{"formula": "Zn3BeTe4", "sg": "P-4m2", "case": "P atom occupying a Te lattice site (next to 2 Be and 2 Zn), 1 in 16", "xc": "mBEEF", "remark": "doubtful: it includes the strain energy of another functional's geometry", "substitution energy [eV]": 1.35}
{"formula": "PdZrMg", "sg": "P31m", "case": "neutral Mg-site vacancy, 27-atom cell", "xc": "mBEEF", "density of states within about 0.4 eV of the Fermi level [states/eV per atom]": 0.749}